First-principles data

formula & space group & method & calculated band gap [eV] \\
\hline
Co2TaTe3 & P21/m & HSE06 hybrid DFT & 0.00 \\
Gd4BC2Br3 & P21/m & r2SCAN meta-GGA & 0.00 \\
PbCdC$_{2}$O$_{6}$ & No. 148 & HSE06 hybrid DFT & 4.93 \\
ZnRh$_{9}$Mo$_{2}$ & No. 123 & r2SCAN meta-GGA & 0.00 \\
Sr4BiAsO & I4mm & GW (G₀W₀@r2SCAN) & 2.15 \\
AuSbO$_{4}$ & No. 65 & HSE06 hybrid DFT & 2.62 \\
CaIn2SnBr6 & R3 & HSE06 hybrid DFT & 3.46 \\
Ba2H2O & Ibam & HSE06 hybrid DFT & 3.50 \\
Ga$_{5}$Ti$_{2}$ & No. 127 & r2SCAN meta-GGA & 0.00 \\
NiRuTeO6 & P-31c & r2SCAN+U & 0.00 \\
monoclinic SnLi$_{2}$O$_{3}$ & No. 15 & HSE06 hybrid DFT & 5.10 \\
MnBiO$_{4}$ & No. 65 & r2SCAN+U & 0.00 \\
TaNa$_{3}$Se$_{2}$S$_{2}$ & No. 42 & r2SCAN+rVV10 & 2.16 \\
NiAu2Ga2 & P21/m & r2SCAN meta-GGA & 0.00 \\
ScRhCl6 & C2 & HSE06 hybrid DFT & 3.42 \\
Li4CrRhO6 & P1 & HSE06 hybrid DFT & 1.78 \\